Simulation summary

Compound & Symmetry & Functional & Formation energy [eV atom⁻¹] & experiment \\
\hline
Hf$_2$Zr$_2$MoC$_5$ & C2/m, monoclinic & r2SCAN & -0.81 & - \\
Al$_2$Ge$_5$O$_{13}$ & P-1, triclinic & r2SCAN+rVV10 & -2.25 & - \\
CsSc$_3$O$_5$ & P2$_1$/m, monoclinic & r2SCAN & -3.42 & - \\
CoNi$_4$Cu$_{11}$ & R-3m, rhombohedral & r2SCAN & 0.01 & - \\
Nb$_5$MoSb$_2$ & P4$_2$/nnm, tetragonal & r2SCAN & -0.32 & - \\
BN & P63/mmc & HSE06+D3 & -1.34 & formation enthalpy -60.2 kcal/mol, or -1.31 eV/atom (hexagonal, 298 K, fluorine combustion calorimetry) \\
CdZn$_3$As$_2$Cl$_2$ & Pmc2$_1$, orthorhombic & r2SCAN+rVV10 & -0.64 & - \\
Fe$_9$Ni$_8$Te$_4$ & P4/m, tetragonal & r2SCAN & 0.00 & - \\
CuNiO2 & C2/m & r2SCAN+U & -1.01 & - \\
HfSi$_2$P$_4$ & R3m, rhombohedral & r2SCAN & -0.43 & - \\
TbIrP & I4$_1$md, tetragonal & r2SCAN & -1.36 & - \\
tungsten ditelluride & R3m, rhombohedral & r2SCAN+rVV10 & -0.07 & WTe2 (Pmn21): formation enthalpy -38 kJ/mol (single crystal, 298.15 K, fluorine combustion calorimetry) \\
Nd$_2$MgNiO$_6$ & P2$_1$/c, monoclinic & r2SCAN+U & -2.79 & - \\
NaBa$_4$Cu$_3$S$_4$F$_4$ & P-42m, tetragonal & HSE06 & -2.29 & - \\
ordered CoGe$_{0.3}$Si$_{0.7}$ & P2$_1$, monoclinic & r2SCAN & -0.33 & - \\
InAl3Te6 & P32 & r2SCAN+rVV10 & -0.50 & - \\
GeB$_2$O$_4$ & Ama2, orthorhombic & r2SCAN & -2.08 & - \\
TiPd$_7$I & P-1, triclinic & r2SCAN+rVV10 & -0.32 & - \\
Ru$_2$Pt$_3$Au$_2$ & Pnma, orthorhombic & r2SCAN & 0.03 & - \\
BeCrO4 & P3121 & r2SCAN+rVV10 & -2.14 & - \\
Zn2Be8Se7S3 & P1 & r2SCAN+rVV10 & -0.98 & - \\
CsPt$_5$InTe$_2$ & P4/mmm, tetragonal & r2SCAN & -0.52 & - \\
Sr$_{24}$YSi$_7$O$_8$ & Pm, monoclinic & r2SCAN+rVV10 & -1.41 & - \\
chalcopyrite copper gallium telluride & - & HSE06 & -0.43 & formation enthalpy -168.2 kJ/mol, or -0.4358 eV/atom \\